Calculated properties

compound	system	functional	remark	oxygen-17 quadrupolar coupling C_Q [MHz]
low-density amorphous InGaZnO₄ (5.24 g/cm³)	O atom (bonded to 2 In and 1 Ga; 3.11 Å from the defect) at an O vacancy (charge 0; the missing O was bonded to 2 In and 2 Zn; nearest metals In at 1.5 Å, Zn at 2.3 Å, In at 2.3 Å, Zn at 3.3 Å and Ga at 3.4 Å)	LAK on r2SCAN geometries	such values missed their lab check; a learned potential made the glass	4.71